Compound & Symmetry & Method & Calculated band gap Eg [eV] \\
\hline
trigonal CaInSiH & P3m1, No. 156 & DFT-LDA & 0.22 \\